DFT results

Formula & System & Functional & Remark & E_seg relative to a substitutional site in bulk NiAl (negative if bound) [eV] \\
\hline
substitutional Co at the Ni site of the Σ5 (210)[001] symmetric tilt grain boundary in CsCl-type NiAl & substituted for Ni where the boundary is most open, one solute atom per 0.73 nm² of grain boundary & r²SCAN & not checked against measurements & 0.04 \\
Ni substituting for Al at the coincidence interface of NiAl(110) with N-terminated wurtzite AlN(000-1) & substituting on the most compressed Al site, one antisite atom per 0.93 nm², matched at 8:11 surface cells, rotated by 12.4°, AlN strained by 3.7% and -2.7% & r²SCAN & not checked against measurements; an idealized interface, with no sites tried inside the AlN & 0.25 \\